## AuCu₂In in P3m1, trigonal
PW91 results
remark: doubtful
mean Fermi velocity: 8.908 10⁵ m/s

## WNb in Pm3̄m, cubic
PBEsol results
remark: doubtful
mean Fermi velocity: 8.311 10⁵ m/s

## IrSn₂ in Fm3̄m, cubic
PBE+SOC results
remark: doubtful
mean Fermi velocity: 7.035 10⁵ m/s

## L12 TiPd3 in Pm-3m, +0.8% uniaxial strain along [001]
vdW-DF-cx results
mean Fermi velocity: 2.508 10⁵ m/s
energy relative to the unstrained cell: 0.552 meV/atom
uniaxial stress, positive in tension: 1.490 GPa

## hcp Ag in P63/mmc
PBEsol results
remark: doubtful
mean Fermi velocity: 12.89 10⁵ m/s

## RhAl in P6₃/mmc, hexagonal
LDA results
remark: doubtful
mean Fermi velocity: 5.210 10⁵ m/s

## ZnIn2 in Fm-3m
r2SCAN results
remark: doubtful
mean Fermi velocity: 13.83 10⁵ m/s

## TaP in P63/mmc
PBEsol results
remark: doubtful
mean Fermi velocity: 3.866 10⁵ m/s

## B2 IrAl in Pm3̄m, cubic, at 6 gigapascals
PBEsol results
mean Fermi velocity: 4.083 10⁵ m/s
Drude plasma energy (mean over directions): 4.363 eV
resistivity times mean free path, ρλ (mean over directions): 23.47 10⁻¹⁶ Ω m²

## AsAlNSb in R3m, rhombohedral, cell parameters taken from InAlNSb
r2SCAN+SOC results
remark: doubtful
mean Fermi velocity: 5.717 10⁵ m/s

## B2 TiOs in Pm-3m
r2SCAN results
remark: doubtful
mean Fermi velocity: 6.554 10⁵ m/s

## hcp La in P63/mmc, -0.75% biaxial strain in the (10-10) plane
revTPSS results
remark: doubtful
mean Fermi velocity: 2.977 10⁵ m/s

## NbRu₂Ti in Fm3̄m, cubic
LDA results
mean Fermi velocity: 3.290 10⁵ m/s

## In₂Cu in P3̄m1, trigonal
WC results
remark: doubtful
mean Fermi velocity: 10.61 10⁵ m/s

## L12 Ni₃Si, ε_[111] = +1.6%, uniaxial
LDA results
mean Fermi velocity: 1.690 10⁵ m/s
energy relative to the unstrained cell: 3.037 meV/atom
uniaxial stress, positive in tension: 5.877 GPa

## AgAl₃ in Pm3̄m, cubic, cell parameters taken from CuAl₃
rev-vdW-DF2 results
remark: doubtful
mean Fermi velocity: 13.26 10⁵ m/s

## L12 Ni₃Ge in Pm3̄m, cubic, at 12 gigapascals
r2SCAN results
mean Fermi velocity: 1.757 10⁵ m/s
Drude plasma energy (mean over directions): 1.994 eV
resistivity times mean free path, ρλ (mean over directions): 22.84 10⁻¹⁶ Ω m²

## hcp Re in P63/mmc, at 5 GPa
optB88-vdW results
remark: doubtful
mean Fermi velocity: 5.149 10⁵ m/s

## TiZrN₂ in P6̄m2, hexagonal
PBEsol results
remark: doubtful
mean Fermi velocity: 4.300 10⁵ m/s

## Heusler TiRu₂Al in Fm3̄m, cubic, cell parameters taken from WRu₂Al
PBEsol results
mean Fermi velocity: 3.326 10⁵ m/s

## alpha-Ta2C in P-3m1, +1% uniaxial strain along [0001]
PBEsol results
remark: doubtful
mean Fermi velocity: 3.982 10⁵ m/s
Drude plasma energy (mean over directions): 3.377 eV
Drude plasma energy (in the basal plane): 3.251 eV
Drude plasma energy (along c): 3.614 eV

## Ag2CuIn in I-4m2, on the lattice of Ag2CuAl
r2SCAN results
remark: doubtful
mean Fermi velocity: 11.78 10⁵ m/s

## B2 PdCu, (001) plane strained biaxially by -2.4%
PBEsol results
mean Fermi velocity: 3.603 10⁵ m/s
Drude plasma energy (mean over directions): 5.887 eV
Drude plasma energy (in the basal plane): 5.979 eV
Drude plasma energy (along c): 5.697 eV
resistivity times mean free path, ρλ (mean over directions): 8.706 10⁻¹⁶ Ω m²
resistivity times mean free path, ρλ (in the basal plane): 8.525 10⁻¹⁶ Ω m²

## CsCl-type ZrRu, (001) in-plane biaxial strain of +3%, no out-of-plane cell relaxation
PBE results
remark: doubtful
mean Fermi velocity: 5.256 10⁵ m/s

## NiSe in P6₃/mmc, hexagonal, cell parameters taken from NiS
r2SCAN results
remark: doubtful
mean Fermi velocity: 4.477 10⁵ m/s

## D022 VAl₃, ε_[110] = -1.6%, uniaxial
r2SCAN results
mean Fermi velocity: 2.272 10⁵ m/s
energy relative to the unstrained cell: 3.776 meV/atom
uniaxial stress, positive in tension: -5.362 GPa

## hcp Cd in P6₃/mmc, hexagonal
PBEsol results
remark: doubtful
mean Fermi velocity: 13.41 10⁵ m/s

## YC2 in P6/mmm, on the lattice of YB2
r2SCAN+SOC results
remark: doubtful
mean Fermi velocity: 7.042 10⁵ m/s

## CoTe in P6₃/mmc, hexagonal
PBE results
mean Fermi velocity: 3.235 10⁵ m/s

## AuCuAl2 in P3m1
PBEsol results
mean Fermi velocity: 8.564 10⁵ m/s
shear modulus (Hill average): 25.95 GPa
Young's modulus (Hill average): 72.53 GPa
elastic constant C11: 141.3 GPa
elastic constant C12: 100.1 GPa
elastic constant C13: 93.64 GPa

## nickeline (NiAs) in P6₃/mmc, hexagonal, (0001) plane strained biaxially by +1%
r2SCAN results
remark: doubtful
mean Fermi velocity: 5.691 10⁵ m/s

## Cu3Au-type ScPt₃
r2SCAN results
remark: doubtful
mean Fermi velocity: 4.086 10⁵ m/s